Simulation summary

Compound; Symmetry; System; Theory; Remark; Specific surface energy [J m⁻²]
Cd3Zn2S3Te2; I-4m2; (100) facet, t_film = 8.4 Å; DFT (r2SCAN); -; 0.33
BaFe2Se4; I4/m; (101) facet, t_film = 8.6 Å; SevenNet-l3i5 (machine-learned potential); not the ground state; 0.35
Ti4GeSi; P4/mcc; (101) facet, t_film = 5.8 Å; r2SCAN+SOC; doubtful: it includes the strain energy of another functional's geometry; 2.11
VRu4Ge3; I4/mmm; (100) facet, t_film = 10.6 Å; hybrid DFT (HSE06); doubtful: it includes the strain energy of another functional's geometry; 1.78
LuPo; Fm-3m; (110) surface, 10.9 Å film; PET-MAD-S 1.6 (machine-learned potential); -; 0.58
CsNa2Bi; Fm-3m; (110) surface, 11.5 Å film; r2SCAN+D3(BJ); doubtful: it includes the strain energy of another functional's geometry; 0.23
RuRh4Pt4; I4/mmm; (100) facet, t_film = 12.2 Å; DFT (r2SCAN); -; 2.37
TaW4Mo4; I4/mmm; (100) facet, t_film = 18.9 Å; r2SCAN+SOC; doubtful: it includes the strain energy of another functional's geometry; 3.90
TaW2Mo2; R-3m; (0001) facet, t_film = 13.7 Å; HSE03; doubtful: it includes the strain energy of another functional's geometry; 3.37
LaPdGaAl; R3m; (11-20) surface, 8.5 Å film; BLYP; doubtful: it includes the strain energy of another functional's geometry; 0.83
WPtAu; P4/nmm; (101) facet, t_film = 8.1 Å; PET-OMat-S (machine-learned potential); -; 1.67
AgCu4Zn5; P4/mmm; (110) facet, t_film = 6.0 Å; r2SCAN+D3(BJ)-ATM; -; 1.54